Computed values

Task: estimate the r²SCAN result for Al2Ti6C [Fm-3m] (remark: without LO-TO splitting).
Answer: highest zone-center phonon frequency 608 cm-1